Computed values

When Ca3Ga2O6 (I4/mmm) (-1% uniaxial strain along [100]) is calculated with PBEsol, the median optical transition energy is 8.170 eV, the strain energy Es is 0.094 meV atom⁻¹ and the uniaxial stress σ (positive in tension) is -0.234 GPa.